Relaxed structures from a DFT study of MgZnO2 (Pmc21) with Al on 6.25% of the Mg sites (1.3×10²¹ cm⁻³); ordered alloy, periodic array of neutral dopants, at the undoped r2SCAN lattice

They can include metastable forms, forms that only their symmetry keeps from distorting, and reference structures, such as a clean host or a free molecule. Many lattices were held, and may come from another functional.

A doped cell (1 Al, 15 Mg, 32 O and 16 Zn atoms), relaxed in r2SCAN on the undoped crystal's lattice:
64
Lattice="6.5291 5.614 5.1527 -6.5291 -5.614 5.1527 6.5291 -5.614 -5.1527" pbc="T T T"
Mg 3.261 -6.573 -2.573
Zn 4.907 -3.755 -2.557
Zn 8.154 -3.756 -2.559
O 3.273 -4.695 -1.986
O 6.529 -4.704 -1.974
Zn 1.614 -7.478 -0.006
Mg 3.258 -4.663 -0.004
Mg 6.53 -4.664 -0.012
Zn 1.658 -1.866 -0.008
Zn 4.9 -1.873 -0.003
Zn 8.159 -1.873 -0.004
O 1.49 -9.458 0.527
O 0 -6.532 0.613
O 3.247 -6.548 0.592
O 4.902 -3.767 0.596
O 8.157 -3.766 0.598
O 1.627 -3.736 0.584
O 3.268 -0.914 0.609
O 6.53 -0.915 0.593
O 9.792 -0.915 0.609
O 0 -0.758 0.556
Mg 0 -6.567 2.587
Mg 3.262 -6.575 2.566
Zn -1.628 -3.749 2.583
Zn 1.631 -3.749 2.583
Zn 4.879 -3.741 2.572
Zn 8.181 -3.74 2.573
Mg 3.269 -0.959 2.58
Mg 6.53 -0.953 2.562
Mg 0 -0.947 2.562
Zn 4.9 1.872 2.574
Zn 8.158 1.873 2.574
O -1.633 -7.491 3.148
O 1.634 -7.492 3.146
O -1.623 -1.854 3.146
O 1.624 -1.855 3.145
O -3.27 -4.706 3.18
O 0.001 -4.699 3.186
O 3.271 -4.706 3.183
O 4.906 -1.871 3.164
O 8.154 -1.871 3.166
O 3.257 0.919 3.17
O 6.529 0.914 3.176
O 6.53 -4.704 3.339
Mg -3.279 -4.668 5.148
Mg 3.28 -4.668 5.15
Al 6.529 -4.672 5.132
Zn -1.625 -1.862 5.145
Zn 1.625 -1.862 5.143
Zn 4.917 -1.864 5.145
Mg 6.53 0.957 5.149
Zn 4.873 3.748 5.143
Mg 0.001 -4.648 5.158
Mg 3.272 0.951 5.151
O 5.04 -3.843 5.681
O -1.655 -3.748 5.733
O 1.655 -3.747 5.733
O 3.284 -0.936 5.744
O 4.904 1.879 5.737
O 0.001 -0.903 5.778
Mg 0.001 -0.958 7.742
Mg 3.268 -0.962 7.718
O -1.63 -1.853 8.319
O 1.631 -1.853 8.32
